Simulation summary

Formula & Method & Remark & 200 °C forward rate constant, log10(k/s⁻¹) & 300 °C forward rate constant, log10(k/s⁻¹) & 400 °C forward rate constant, log10(k/s⁻¹) & log10 of the reverse rate constant in s⁻¹ at 300 °C, per site at unit coverages \\
\hline
Si(CH$_3$)$_2$(CHCH$_2$)* dissociation into Si(CH$_3$)$_2$* and CH$_2$CH* on the Al-terminated θ-CuAl$_2$(001) surface & harmonic transition-state theory on RPBE//rev-vdW-DF2 & - & 4.7 & 6.2 & 7.3 & 2.4 \\
the reaction cyclo[C(CHCH3)CHCHCHCHCH]* → cyclo[C(CHCH2)CHCHCHCHCH]* + H* on Mo(111) & harmonic transition-state theory on RPBE//rev-vdW-DF2 & - & 10.3 & 10.8 & 11.2 & 7.4 \\
CNH(a) → CN(a) + H(a) on the Si-terminated (10$\bar{1}$2) face of NbSi$_2$ & harmonic transition-state theory on r²SCAN+rVV10//rev-vdW-DF2 & the same calculation in rev-vdW-DF2 missed its lab check on barriers; the surface itself rearranges & 0.0 & 2.5 & 4.2 & 3.1 \\
CH$_2$C(O)CHCC(ads) → CCCHCO(ads) + CH$_2$(ads) on CoSi$_2$(111) with Si termination & harmonic transition-state theory on rev-vdW-DF2 & this method missed its lab check on barriers & 0.4 & 2.7 & 4.3 & 7.8 \\